low-density non-crystalline InGaZnO4 (mass density 5.53 g/cm³), Ga atom (bonded to 4 O; 3.76 Å from the defect) at an O vacancy holding one H (charge -1; as H on metal; the missing O was bonded to 1 Ga and 2 Zn; nearest metals Ga at 1.8 Å, Zn at 2.1 Å, Zn at 2.6 Å, In at 2.9 Å and Ga at 3.1 Å) by LAK on r²SCAN geometries (remark: such values missed their lab check; a learned potential made the glass; the structure isn't a minimum in HSE06; it may ionize in a larger cell; metals trap two of the electrons, and in HSE06 such forms are almost never as stable as charge +1; includes a lasting rearrangement of the glass) -> ⁷¹Ga quadrupolar coupling constant C_Q -13.0 MHz